Calculated properties

According to RPBE//rev-vdW-DF2, CCHCHCC on η2-CuAl(001), Al/Cu termination, axes chosen so that b < c < a (remark: the same calculation in rev-vdW-DF2 missed its lab check) has a formation energy with CH4(g) and H2(g) as reference states of 8.48 eV.